Task: estimate the TASK result for an Al vacancy close to the Si3N4/Al0.25Ga0.75N interface for the two polar orientations of Al0.25Ga0.75N (5.8 Å into the Al0.25Ga0.75N from interface 1, the metal face, (0001), of Al0.25Ga0.75N against Si3N4, at a site bonded to 4 N) (remark: one site in one model; not converged with the cell's size; the same calculation in HSE06 missed its lab check).
Answer: -2/-3 CTL relative to the Al0.25Ga0.75N VBM 1.64 eV

Task: estimate the HISS result for N on O's site near the interface of Al2O3 on Al0.25Ga0.75N(0001) (2.9 Å into the amorphous Al2O3 from interface 2, the N face, (000-1), of Al0.25Ga0.75N against Al2O3, at a site bonded to 3 Al) (remark: one site in one model; not converged with the cell's size; its depth differs with its charge; the same calculation in HSE06 missed its lab check).
Answer: +2/0 CTL relative to the Al0.25Ga0.75N VBM 1.40 eV